Pt6Sc2YCa3 [C2, monoclinic] / SevenNet-l3i5 (machine-learned potential) / transverse wave speed cT in a polycrystalline solid: 1.615 km s⁻¹ / elastic Debye temperature θD: 195.1 K